First-principles data

Formula & Symmetry & Functional & Remark & Result \\
\hline
TaNiRuPt & Pmmm & r2SCAN & - & reflectance (450 nm) 62 %; reflectance (550 nm) 62 %; reflectance (633 nm) 62 %; reflectance (650 nm) 62 % \\
PdGeSbO$_6$ & C2/c, No. 15 & r2SCAN & - & mean electron effective mass 1.10 electron masses \\
Zr$_6$In$_5$Sn & Immm, No. 71 & r2SCAN & - & reflectance (450 nm) 46 %; reflectance (550 nm) 46 %; reflectance (633 nm) 49 %; reflectance (650 nm) 50 % \\
Sc6SbSe5 & C2/m & r2SCAN & metallic, and in good metals electrons carry most of the heat & bulk over shear modulus 1.87; longitudinal sound speed 5.28 km/s; transverse sound speed 2.95 km/s; mean sound speed 3.28 km/s; Debye temperature 353 K; minimum lattice thermal conductivity 0.81 W/(m K) \\
Na$_2$AgPdF$_6$ & P1, No. 1 & HSE06 & - & calculated least direct gap 1.89 eV \\
CaMg$_7$Si$_8$O$_{24}$ & P1, No. 1 & r2SCAN & - & calculated band gap 5.7 eV \\
GaSCl & Pmn2$_1$, No. 31 & r2SCAN+rVV10 & - & energy above hull 0.0 meV/atom; cohesive energy 3.57 eV/atom; density 3.24 g/cm³ \\
La$_2$Cu$_7$Zn$_2$Al & P2/m, No. 10 & r2SCAN & - & mean Bader basin volume (La) 21.5 Å³; mean Bader basin volume (Cu) 15.5 Å³; mean Bader basin volume (Zn) 16.1 Å³; mean Bader basin volume (Al) 12.3 Å³ \\
Zr$_2$ZnAl$_3$ & P6$_3$/mmc, No. 194 & r2SCAN & - & interband ε2 (0.5 eV) 49; interband ε2 (0.75 eV) 41; interband ε2 (1 eV) 30; interband ε2 (1.25 eV) 29; interband ε2 (1.5 eV) 28; interband ε2 (2 eV) 23 \\
LaAu$_{12}$ & I4/mmm, No. 139 & r2SCAN & - & elastic constant (C11) 177 GPa; elastic constant (C12) 108 GPa; elastic constant (C13) 115 GPa; elastic constant (C33) 139 GPa; elastic constant (C44) 24.6 GPa; elastic constant (C66) 10.6 GPa \\
Li$_3$TiPt$_4$ & I4/mmm, No. 139 & r2SCAN & - & electrons per atom (filled shells, Ti 3d) 2.8; band centre from the Fermi level (filled shells, Ti 3d) -3.28 eV; electrons per atom (filled shells, Pt 5d) 9.1; band centre from the Fermi level (filled shells, Pt 5d) -3.46 eV \\
Y$_2$Ni$_3$PtGa$_2$ & P3m1, No. 156 & r2SCAN & - & calculated band gap with spin-orbit coupling 0.00 eV \\
HfFe6Sn6 & P6/mmm & r2SCAN & metallic, and in good metals electrons carry most of the heat & bulk over shear modulus 1.76; longitudinal sound speed 4.67 km/s; transverse sound speed 2.66 km/s; mean sound speed 2.95 km/s; Debye temperature 342 K; minimum lattice thermal conductivity 0.84 W/(m K) \\
LiGaP2Se6 & P-31c & r2SCAN+rVV10 & - & electron mass (in the ab plane) 0.22 m_e; electron mass (along c) 0.32 m_e \\
β-NaFeO2-type cadmium germanium nitride & - & r2SCAN & - & electrons per atom (filled shells, N 2p) 4.5; band centre from the valence band top (filled shells, N 2p) -2.58 eV \\
WP (tungsten phosphide) & P$\bar{6}$m2, No. 187 & r2SCAN & - & plasma frequency 6.00 eV; rms Fermi velocity 7.48 ×10⁵ m/s; resistivity times mean free path 10.6 ×10⁻¹⁶ Ω m²; lowest plasma frequency 5.60 eV; highest plasma frequency 6.72 eV; resistivity times mean free path along best axis 8.24 ×10⁻¹⁶ Ω m² \\
Ca$_3$InO & Pm$\bar{3}$m, No. 221 & r2SCAN & - & magnetisation 0.031 T; spin polarisation at Fermi level 9 % \\
K$_3$NaCu$_2$F$_9$ & P$\bar{3}$m1, No. 164 & r2SCAN & - & calculated band gap 0.6 eV \\
C9H6BrClS & P21/c & r2SCAN+rVV10 shifted to the HSE06 gap & - & refractive index at 589 nm (perpendicular to the ab plane) 1.88; refractive index at 589 nm (along b) 1.92; refractive index at 589 nm (along a) 2.19 \\
Rb2UPuSe6 & Fm-3m & r2SCAN+rVV10 & - & states at Fermi level with spin-orbit coupling 0.34 per eV per atom \\
Ti$_6$NbRh$_5$ & Immm, No. 71 & r2SCAN & - & permittivity at 633 nm (ε1) -4.9; permittivity at 633 nm (ε2) 31 \\
La$_8$IrPd$_2$ & C2/m, No. 12 & r2SCAN & - & states at the Fermi level per eV per atom of its element (La 5d) 0.93; states at the Fermi level per eV per atom of its element (La 4f) 0.097; states at the Fermi level per eV per atom of its element (Ir 5d) 0.14; states at the Fermi level per eV per atom of its element (Pd 4d) 0.10 \\
Mg4GaSn4 & I4/mmm & r2SCAN & - & formation energy 0.0 eV per atom \\
ZnAuO$_2$ & P$\bar{1}$, No. 2 & r2SCAN shifted to the HSE06 gap & - & refractive index at 589 nm (at 35° from a) 2.41; refractive index at 589 nm (at 32° from b) 2.81; refractive index at 589 nm (at 31° from c) 3.20 \\